Calculated properties

initially clean, siloxane-terminated α-quartz SiO2(0001) with 4.9 O/nm² replaced by Cl (2 Cl per O), reaction O(surface) + 2 HCl(g) → 2 Cl(surface) + H2O(g), surface area of 1.44 nm² per cell by RPBE//r2SCAN+rVV10 (remark: not checked against measurements; a rebuilt layer, which a real surface needn't reach) → mean energy of reaction for building up this coverage from zero -0.12 eV, mean differential reaction energy over the coverage step from 3.5 per nm² to this coverage 0.35 eV